Calculated properties

1. Au(111) with 3.4 Cl per nm² on its terrace, etch step *AuCl + *Cl → AuCl2(g) (the Au is an adatom, and takes Cl from the terrace), 1.16 nm² cell: RPBE//r²SCAN+rVV10 (remark: not checked against measurements; the open-shell product is less sure; the saddle may be that of another motion) overall energy barrier, desorption included (largest energy rise from any state to any later state) 1.13 eV
2. hydroxylated bixbyite In₂O₃(111) with 3.4 bridging OH/nm², reaction OH* + CF3COOH → O2CCF3* + H2O (surface group's replacement), 1.78 nm² cell: RPBE//r²SCAN+rVV10 (remark: not checked against measurements; no saddle was found; the product isn't quite the equation's) overall activation energy, largest rise from any state to a later one, with desorption included 0.27 eV
3. Si(100)-(2×1), with one Cl on each dimer atom, etch step (*Si)2(*SiCl)Si• + FNO(g) → (*Si)2(*SiCl)SiF + NO(g) (the dangling bond taking F from FNO), 1.18 nm² cell: HSE06-D3(BJ)//r²SCAN+rVV10 (remark: this method missed its lab check on barriers; its electronic state is in doubt; no saddle was found; semilocal DFT tends to lower or remove radicals' barriers) overall activation energy (maximum energy rise from any state to any later state, desorption included) 0.08 eV
4. Cl-covered Si(001)-2×1, reaction Ge2H6(g) + Cl* → GeH3* + GeH3Cl(g) (exchange with a surface group; the two bonds swap partners) at a surface Ge atom next to Si, 2.36 nm² cell: RPBE//r²SCAN+rVV10 (remark: not checked against measurements; a lower path may exist; includes a rearrangement after desorption) overall activation energy, largest rise from any state to a later one, with desorption included 3.04 eV
5. inward hopping of H at the Nb (110) facet, 1.6 H atoms/nm², from its most stable site on the surface to that up to 2.15 Å deep: RPBE on rescaled rev-vdW-DF2 geometries overall activation energy (no ZPE) 0.90 eV
6. hydroxylated monoclinic HfO2(-111), with 2.3 terminal OH and 2.3 bridging OH per nm², reaction O-H* + Hf(NEt2)4 → O-Hf(NEt2)3* + HNEt2 (first ligand exchange), 1.31 nm² cell: HSE06-D3(BJ)//r²SCAN+rVV10 (remark: r2SCAN+rVV10 missed its lab check on barriers; crowded by its periodic images; includes a rearrangement after desorption) overall activation energy, largest rise from any state to a later one, with desorption included 0.04 eV
7. W(110) with 3.5 F/nm² on the terrace, etch step *WOF2 + *F → WOF3(g) (the W is an adatom, and takes F from the terrace), 1.13 nm² cell: rev-vdW-DF2//r²SCAN+rVV10 (remark: not checked against measurements; a higher saddle may lie on the way; the open-shell product is less sure) overall energy barrier, desorption included (largest energy rise from any state to any later state) 4.54 eV
8. hydrogen-terminated 4H-SiC(0001) with one Si-H bond per top-layer Si atom, etch step (*C)3SiH + OH(g) → (*C)3Si• + H2O(g) (OH• taking H), 0.98 nm² cell: rev-vdW-DF2//r²SCAN+rVV10 (remark: r2SCAN+rVV10 missed its lab check on barriers; a lower path may exist; no saddle was found; on the hexagonally stacked one of this polytype's two terraces; semilocal DFT tends to lower or remove radicals' barriers) overall activation energy (maximum energy rise from any state to any later state, desorption included) 0.16 eV
9. inward hopping of O at the Rh (110) facet, 1.6 O atoms/nm², from its most stable site on the surface to that up to 2.15 Å deep: r²SCAN+rVV10 on rescaled rev-vdW-DF2 geometries overall activation energy (no ZPE) 3.70 eV
10. Ru(0001) with 4.0 Cl per nm² on its terrace, etch step *RuCl3 + *Cl → RuCl4(g) (the Ru is an adatom, and takes Cl from the terrace), 1.01 nm² cell: RPBE//r²SCAN+rVV10 (remark: not checked against measurements; a lower path may exist; a structure isn't fully relaxed; the open-shell product is less sure; the saddle may be that of another motion) overall energy barrier, desorption included (largest energy rise from any state to any later state) 3.47 eV
11. α-cristobalite SiO2(101) with 4.9 single silanols per nm², etch step (*O)3Si(OH) + H2O(g) + NH3(g) → (*O)2Si(OH)2 + *OH + NH3(g) (H2O breaking the Si-O back bond, with NH3 as the proton's relay), 1.63 nm² cell: HSE06-D3(BJ)//r²SCAN+rVV10 (remark: r2SCAN+rVV10 missed its lab check on barriers; a better way to the gas may need less) overall activation energy (maximum energy rise from any state to any later state, desorption included) 1.49 eV
12. AlN(101̄0) with every surface Al capped by one NH₂ and every surface N by one H, reaction N-AlMe(OiPr)* + NH2 → N-AlMe(OCMe2)* + NH3 (hydrogen abstraction by a radical; following N-H* + AlMe2(OiPr) → N-AlMe(OiPr)* + CH4; the grafted Al is bonded to one N and one NH2 of the surface), 0.93 nm² cell: RPBE//r²SCAN+rVV10 (remark: not checked against measurements; no saddle was found) overall activation energy (maximum energy increase from any state to any later state, including desorption) 0.00 eV
13. outward diffusion of O at the Si-terminated C54-TiSi2(111) surface, axes a < b < c, 1.5 O atoms/nm², from its most stable site up to 2.15 Å deep to that on the surface: r²SCAN+rVV10 on rescaled rev-vdW-DF2 geometries (remark: not checked against measurements; the clean surface is partly reconstructed) overall activation energy (no ZPE) 0.16 eV
14. Re(0001) with 1.0 F/nm² on the terrace, etch step *Re + *F → ReF(g) (the Re is an adatom, and takes F from the terrace), 1.05 nm² cell: RPBE//r²SCAN+rVV10 (remark: not checked against measurements; a higher saddle may lie on the way; the open-shell product is less sure) overall energy barrier, desorption included (largest energy rise from any state to any later state) 6.44 eV
15. GaF₃(011̄2) (5-fold-coordinated site), ligand transfer F* + SiHCl(CH3)2 → Cl* + SiHF(CH3)2, which hands Cl to a top Ga atom (originally bonded to 5 F), 2.01 nm² cell: HSE06-D3(BJ)//r²SCAN+rVV10 (remark: r2SCAN+rVV10 missed its lab check on barriers; the ligand ends on another atom) overall energy barrier, desorption included (largest energy rise from any state to any later state) 0.63 eV
16. Ir(111) with 8.8 O/nm² on the terrace, etch step *IrO + *O → IrO2(g) (the Ir is an adatom, and takes O from the terrace), 1.02 nm² cell: RPBE//r²SCAN+rVV10 (remark: not checked against measurements; a higher saddle may lie on the way; a structure isn't fully relaxed; the open-shell product is less sure) overall energy barrier, desorption included (largest energy rise from any state to any later state) 1.86 eV
17. α-AlF3(01-12) with one added AlF3 unit, ligand transfer F* + Si(CH3)4 → CH3* + SiF(CH3)3, which hands CH3 to the added Al atom (originally bonded to 5 F), 1.92 nm² cell: r²SCAN+rVV10 (remark: this method missed its lab check on barriers; a higher saddle may lie on the way; the barrier may be largely the molecule's release from another site; the product has a lower form) overall energy barrier, desorption included (largest energy rise from any state to any later state) 1.63 eV
18. B out-diffusion at the Cu(111) surface, 2.0 B atoms/nm², from its most stable site 2.15 to 4.3 Å deep to that up to 2.15 Å deep: r²SCAN+rVV10 on rescaled rev-vdW-DF2 geometries (remark: not checked against measurements) overall activation energy (no ZPE) 1.05 eV
19. B migration toward the Si-terminated (111) face of CoSi₂ from below, 2.0 B atoms/nm², from its most stable site 2.58 to 5.16 Å deep to that up to 2.58 Å deep: r²SCAN+rVV10 on rescaled rev-vdW-DF2 geometries (remark: not checked against measurements; the thin clean slab is slightly more stable with its upper planes slid) overall activation energy (no ZPE) 0.51 eV
20. inward diffusion of C at the Al/Rh-terminated RhAl(110) surface, 1.3 C atoms/nm², from its most stable site on the surface to that up to 2.15 Å deep: BEEF-vdW on rescaled rev-vdW-DF2 geometries (remark: not checked against measurements; a lower route may have been missed) overall activation energy (no ZPE) 1.07 eV
21. H diffusion into the Si-terminated NiSi₂(111) surface, 2.0 H atoms/nm², from its most stable site on the surface to that up to 2.58 Å deep: BEEF-vdW on rescaled rev-vdW-DF2 geometries (remark: not checked against measurements) overall activation energy (no ZPE) 1.78 eV
22. Mo(110) with 3.6 F/nm² on the terrace, etch step *MoF2 + *F → MoF3(g) (the Mo is an adatom, and takes F from the terrace), 1.12 nm² cell: r²SCAN+rVV10 (remark: not checked against measurements; the open-shell product is less sure) overall energy barrier, desorption included (largest energy rise from any state to any later state) 4.89 eV
23. Al(111) with 5.4 Cl/nm² on the terrace, etch step *AlCl + *Cl → AlCl2(g) (the Al is an adatom, and takes Cl from the terrace), 1.10 nm² cell: rev-vdW-DF2//r²SCAN+rVV10 (remark: not checked against measurements; another form of the site takes a further ligand with no barrier; the open-shell product is less sure; the saddle may be that of another motion) overall energy barrier, desorption included (largest energy rise from any state to any later state) 2.16 eV
24. LaF₃(0001), ligand transfer F* + Si(CH3)4 → CH3* + SiF(CH3)3, which hands CH3 to a top La atom (originally bonded to 9 F), 1.33 nm² cell: RPBE//r²SCAN+rVV10 (remark: r2SCAN+rVV10 missed its lab check on barriers; includes a rearrangement after desorption) overall energy barrier, desorption included (largest energy rise from any state to any later state) 2.98 eV
25. Co(0001) with 1.2 Cl/nm² on the terrace, etch step *Co + *Cl → CoCl(g) (the Co is an adatom, and takes Cl from the terrace), 0.84 nm² cell: rev-vdW-DF2//r²SCAN+rVV10 (remark: not checked against measurements; the open-shell product is less sure) overall energy barrier, desorption included (largest energy rise from any state to any later state) 3.91 eV
26. chlorine-passivated silicon (001) 2×1 surface with one buried P atom just under the reaction site, reaction GeH4(g) + Cl* → H* + GeH3Cl(g) (exchange with a surface group; the two bonds swap partners) at a surface Si atom, 2.36 nm² cell: HSE06-D3(BJ)//r²SCAN+rVV10 (remark: not checked against measurements; a lower path may exist; includes a rearrangement after desorption; its electronic state is in doubt) overall activation energy, largest rise from any state to a later one, with desorption included 1.64 eV
27. hydroxylated wz-ZnO(0001) with 5.6 bridging OH per nm², reaction O-H* + Hf(NEtMe)4 → O-Hf(NEtMe)3* + HNEtMe (first ligand exchange), 1.08 nm² cell: HSE06-D3(BJ)//r²SCAN+rVV10 (remark: r2SCAN+rVV10 missed its lab check on barriers; other bonds change too; the polar slab has an unscreened field) overall activation energy, largest rise from any state to a later one, with desorption included 0.54 eV
28. β-phase Si₃N₄(0001) with surface group densities of 6.0 nm⁻² (NH₂) and 6.0 nm⁻² (NH), reaction N-H* + Ti(NMe2)4 → N-Ti(NMe2)3* + HNMe2 (first ligand exchange), 1.50 nm² cell: rev-vdW-DF2//r²SCAN+rVV10 (remark: r2SCAN+rVV10 missed its lab check on barriers; includes a rearrangement after desorption) overall activation energy, largest rise from any state to a later one, with desorption included 1.23 eV
29. NiAl(110) with 1.1 Br per nm² on its terrace, etch step *AlBr + *Br → AlBr2(g) (the Al is an adatom, and takes Br from the terrace), 0.92 nm² cell: r²SCAN+rVV10 (remark: not checked against measurements; a higher saddle may lie on the way; the open-shell product is less sure) overall energy barrier, desorption included (largest energy rise from any state to any later state) 3.22 eV
30. Ti(0001) with 5.1 Cl/nm² on the terrace, etch step *TiCl2 + *Cl → TiCl3(g) (the Ti is an adatom, and takes Cl from the terrace), 1.19 nm² cell: r²SCAN+rVV10 (remark: not checked against measurements; a higher saddle may lie on the way; r2SCAN+rVV10's magnetism here may be an artefact; the open-shell product is less sure) overall energy barrier, desorption included (largest energy rise from any state to any later state) 4.91 eV
31. inward diffusion of O at the Al-terminated Al3Ti(110) surface, the most weakly bound atom of an adsorbed layer of 10.0 O atoms/nm² (7 per cell), with the others left on the surface, from its most stable site up to 2.15 Å deep to that 2.15 to 5 Å deep: r²SCAN+rVV10 on rescaled rev-vdW-DF2 geometries (remark: not checked against measurements; the layer reconstructs the surface, and other reconstructions may be lower; metastable, as a structure with another adatom moved lies lower) overall activation energy (no ZPE) 1.58 eV
32. α-Al₂O₃(0001), hydroxylated, 15.3 bridging OH groups/nm², reaction O-H* + CoCp2 → O-Co(C5H5)* + CpH (first ligand exchange), 1.37 nm² cell: HSE06-D3(BJ)//r²SCAN+rVV10 (remark: r2SCAN+rVV10 missed its lab check on barriers; a higher saddle may lie on the way; a lower path may exist; a spin crossing wasn't calculated; includes a rearrangement after desorption; its electronic state is in doubt; the path was followed in a higher electronic state) overall activation energy, largest rise from any state to a later one, with desorption included 2.31 eV